Calculated properties

1. C$_3$BiH$_9$ in P-1: r2SCAN+rVV10 V$_{zz}$ at the Bi nucleus -59.9 ×10²¹ V/m², asymmetry parameter of the electric field gradient at Bi 0.13, abs(C$_Q$) for Bi 611 MHz, maximum bismuth nuclear quadrupole resonance (NQR) frequency 102 MHz
2. RbBa$_2$(N$_3$)$_5$ in P2/c: r2SCAN first-order pressure coefficient of the electronic gap -14.9 meV/GPa, calculated band-gap deformation potential dE_g/d ln V 0.48 eV, calculated a$_V$ (lowest direct gap) 0.42 eV, B 32.5 GPa
3. Y$_3$Pd$_5$Cu$_2$ in P4/mbm: r2SCAN σ$_{abs}$/V for a small spherical nanoparticle in water at λ = 400–700 nm 22 μm²/μm³, σ$_{abs}$/V for a small spherical nanoparticle in water at λ = 700–1350 nm 5.2 μm²/μm³
4. HfSe$_2$Cl$_{12}$ in Fdd2: r2SCAN+rVV10 electron effective mass 6.20 mₑ
5. Ti$_4$MoTe$_4$ in I4/m: r2SCAN ρλ along the worst axis 148 ×10⁻¹⁶ Ω m²
6. Sr$_3$GaN$_3$ in P6$_3$/m: r2SCAN energy separation between the two highest valence bands 0.00 eV
7. C6H8Cl8N4Pt in Pnnm: r2SCAN+rVV10 m$_e$* along c 1.1 mₑ, m$_e$*[100] 20 mₑ
8. BaZrSe$_2$S in P4/mmm: r2SCAN with spin–orbit coupling hole-band spin splitting 0.00 meV, valence-band spin-splitting constant 0.00 eV Å, conduction-band split-off energy 0.063 eV, spin-splitting energy ΔE (CB) 0.00 meV, k-linear conduction-band spin-splitting coefficient 0.00 eV Å
9. CaZrPt$_2$ in P4/mmm: r2SCAN real part of the relative permittivity at 633 nm -3.7, imaginary permittivity ε″ at 633 nm 12
10. FeGeOTe in P2$_1$2$_1$2$_1$: r2SCAN average partial charge on iron by Bader partitioning 1.11 e, average partial charge on germanium by Bader partitioning 0.81 e, average partial charge on oxygen by Bader partitioning -1.28 e, average partial charge on tellurium by Bader partitioning -0.64 e
11. LaAg4Ga in F-43m: r2SCAN lanthanum 5d occupation number per atom 2.2, normalized first moment of the occupied La 5d projected density of states about the VBM -2.74 eV, lanthanum 4f occupation number per atom 0.2, normalized first moment of the occupied La 4f projected density of states about the VBM -1.79 eV, silver 4d occupation number per atom 9.8, normalized first moment of the occupied Ag 4d projected density of states about the VBM -4.99 eV
12. Co4Ge5 in P-4c2: r2SCAN volume 13.7 Å3/atom
13. Hf$_3$CoAl$_3$Si$_2$ in P-62m: r2SCAN minimum Co–Al interatomic distance 2.48 angstrom, minimum Al–Si interatomic distance 2.57 angstrom, minimum Hf–Co interatomic distance 2.61 angstrom
14. Sc$_3$Ag$_8$ in C2/m: r2SCAN width of the hyperbolic region 0.00 eV, average interband contribution to Im(ε) in the 800–2500 nm range 35
15. Sc$_6$Se$_2$S$_3$ in C2/m: r2SCAN elastic stiffness C11 145 GPa, elastic stiffness C12 50.6 GPa, elastic stiffness C13 65.9 GPa, elastic stiffness C22 145 GPa, elastic stiffness C23 64.4 GPa, elastic stiffness C33 126 GPa
16. Sr$_2$OSe in P2$_1$/c: r2SCAN+rVV10 effective mass of holes at an angle of 10° to [10−1] 0.97 mₑ, hole effective mass along b 1.3 mₑ, effective mass of holes at an angle of 4° to [101] 2.6 mₑ